diffusion of the interstitial H along the Σ5 (310)[001] symmetric tilt grain boundary in rock-salt TiN | r2SCAN meta-GGA (remark: not checked against measurements) | defect segregation energy with respect to bulk TiN (negative = bound) -2.56 eV